First-principles data

With r²SCAN, we obtain for La3FeInS7 [P63] a wavenumber shift per unit pressure of the highest-lying mode of 6.8 cm-1/GPa, a mode Grüneisen parameter γ of the highest optical phonon of 1.05, a minimum mode Grüneisen parameter for frequencies at or above 50 cm-1 of -0.2 and an incompressibility of 55 GPa.
With r2SCAN+rVV10, we obtain for Laves phase RbBi2 a wavenumber shift per unit pressure of the highest-lying mode of 4.6 cm-1/GPa, a mode Grüneisen parameter γ of the highest optical phonon of 2.00, a minimum mode Grüneisen parameter for frequencies at or above 50 cm-1 of 1.5 and an incompressibility of 34 GPa.